Calculated properties

| Formula | Space group | Theory | m<sub>e</sub>* [m₀] |
|---|---|---|---|
| Cu4Br3Cl | P-43m | GFN1-xTB (tight binding) | 0.34 |
| ordered GaSe<sub>0.5</sub>S<sub>0.5</sub> | R3m | PBE+D3(BJ) | 0.15 |
| K<sub>3</sub>S<sub>2</sub>O | P3 | DFT-LDA | 0.38 |
| ordered Sc<sub>2</sub>Mg<sub>0.5</sub>Zn<sub>0.5</sub>O<sub>4</sub> | F-43m | DFT-LDA | 0.60 |
| ordered Mg<sub>0.5</sub>Zn<sub>0.5</sub>Se | R3m | DFT (PBE) | 0.13 |
| ZrNCl | R-3m | DFT-LDA | 0.86 |
| ordered Cs<sub>0.5</sub>Rb<sub>0.5</sub>NaBeF<sub>4</sub> | P3 | MS2 | 0.60 |
| AlIn2Ga2P5 | I-4m2 | DFT (PBE) | 0.10 |